Simulation summary

| compound | space group | system | method | remark | energy relative to the Cmcm structure [meV/atom] |
|---|---|---|---|---|---|
| tetragonal sodium niobate | P4/mbm, #127 | - | r2SCAN | - | 5.50 |
| low quartz (silica) | - | - | MACE-MPA-0 (machine-learned potential) | - | -1.11 |
| cubic perovskite silver niobate | - | - | LDA | doubtful: it includes the strain energy of another functional's geometry | 49.37 |
| monoclinic Ag$_2$S (silver sulfide) | P2$_1$/m, #11 | - | PBEsol | - | 0.42 |
| AuO2 | I41/amd | - | r2SCAN | doubtful: it includes the strain energy of another functional's geometry | 30.75 |
| rock-salt lead selenide | - | initial structure: R3m | MACE-MPA-0 (machine-learned potential) | doubtful: it includes the strain energy of another functional's geometry | -58.26 |
| rock-salt tin telluride | - | - | LDA | doubtful: it includes the strain energy of another functional's geometry | -43.76 |
| GeS | F-43m | - | r2SCAN+rVV10 | doubtful: it includes the strain energy of another functional's geometry | 389.4 |
| ferroelectric lithium tantalate | R3c, #161 | - | PBE | doubtful: it includes the strain energy of another functional's geometry | -145.1 |
| BaCuO2 | Cmmm | - | r2SCAN+rVV10 | doubtful: it includes the strain energy of another functional's geometry | 85.67 |
| rock-salt tin selenide | - | - | LDA | doubtful: it includes the strain energy of another functional's geometry | -8.93 |
| monoclinic BiVSe$_4$ | P2$_1$/m, #11 | initial structure: P21/m | LDA | - | -17.00 |